Simulation summary

r2SCAN+rVV10 gives Ba3AlAs3 [Cmce] (at a temperature of 300 K) a phonon thermal conductivity in the a direction inside one 100 nm grain of 0.79 W/mK, a lattice thermal conductivity along the b axis within a single 100 nm grain of 0.81 W/mK and an intragrain lattice thermal conductivity along c for a grain size of 100 nm of 0.82 W/mK.
r2SCAN+rVV10 predicts that Cs2Pd3S4 [Fmmm] (at a temperature of 300 K) has a median phonon mean free path for heat conduction of 13 nm, a median group velocity vg of the heat carriers of 1.7 km s⁻¹ and a median phonon lifetime (heat-carrying modes) of 8.9 ps.
DFT-r2SCAN gives Sr2GeO4 [Pna21] a powder d_eff of 0.08 pm/V, a largest second-harmonic generation d coefficient for all-parallel polarisations of 0.14 pm/V and a Miller's ratio of 0.007 pm/V.
DFT-r2SCAN predicts that SrAg2Ge2 [I4/mmm] has an average Sr vibrational frequency ωav of 108 cm^-1, an average Ag vibrational frequency ωav of 89 cm^-1 and an average Ge vibrational frequency ωav of 147 cm^-1.
DFT-r2SCAN predicts that Sr2Pt(OH)8 [P21/c] has a low-frequency dielectric constant of 8.
r2SCAN with spin–orbit coupling gives holes in Y2(CN2)3 [C2/m] a highest power factor normalised by the relaxation time at room temperature of 9.4 ×10¹⁰ W/(m K² s), a highest power factor normalised by the relaxation time at 600 K of 19 ×10¹⁰ W/(m K² s) and a highest power factor normalised by the relaxation time at 900 K of 26 ×10¹⁰ W/(m K² s).
DFT-r2SCAN predicts that CaMg2Rh [Pnma] has a mean Ca on-site force constant of 63 N/m, a mean Mg on-site force constant of 70 N/m and a mean Rh on-site force constant of 73 N/m.
DFT-r2SCAN gives KIrF6 [R-3] (remark: has imaginary modes; without LO-TO splitting) a highest phonon wavenumber at q = 0 (without LO–TO splitting) of 664 cm^-1.